First-principles data

rev-vdW-DF2 predicts that the band of the rock of SiH2 bonded to two Si (one mode per cell) at the reacting site before the step Cl* + H* → HCl(g) (with both atoms from the first of two neighbouring top atoms that aren't dimerised (SiH-Cl and SiH-H); each site atom also has an outer H) on otherwise H-covered Si(001)-2×1 (2.4 nm² cell) (remark: less sure, as it couples to atoms that were held) has a ν̃_harm of 372 cm-1.

r²SCAN predicts that a nearest-neighbor Hf_Si–C_Si pair in quartz (SiO2) [P3_221] (charge +1, C1 symmetry, local vibrational mode: the highest of 2, mainly a stretch of O-C) (remark: its lab check passed, but had no case like this) has a ν_harm of 1587 cm-1, an ω_harm (¹²C → ¹³C at the defect's C) of 1545 cm-1 and a harmonic wavenumber after ¹⁶O → ¹⁸O isotopic substitution of one oxygen atom 1.25 Å from the defect's carbon of 1566 cm-1.

GGA-PBEsol predicts that the band of the antisymmetric C-H stretch of CH3 bonded to Si (4 modes per cell) at the reacting site after the step N-H* + SiMe3(NMe2) → N-SiMe2(NMe2)* + CH4 on β-Si3N4(0001) with 6.0 NH2 and 6.0 NH per nm² (1.5 nm² cell) (remark: such values missed their lab check in r2SCAN+rVV10; the product may have lower forms) has an intensity-weighted band center in the harmonic approximation of 3030 cm-1.